Formula	System	Theory	Distance from Hf to its nearest bonded neighbour at the lowest-energy domain-wall site [Å]	AIM charge of Hf (Bader partitioning) at its optimal site at the domain wall [e]	Shortest bond length of Hf in the energetically favored domain [Å]	Hf Bader charge in the more stable domain [e]
hafnium substituted on the zirconium site at the 180° domain wall on (010) in ferroelectric Pca2_1 Hf0.5Zr0.5O2	same tetragonal pattern in both domains, no polar-layer offset, cation species alternating by plane along [001], defect charge 0, site (0.5, 0, 0.5) of the nonpolar parent cell, wall area per defect 53 Å²	r²SCAN+rVV10	2.02	2.73	2.03	2.73
Hf_Al substitutional defect at the 180° DW on (21-30) in wz-AlN	IDB* wall with one kink per 2.5 unit cells, moving by kink propagation, q = +1, wall area per defect 82 Å²	r²SCAN+rVV10	2.00	2.35	2.02	2.34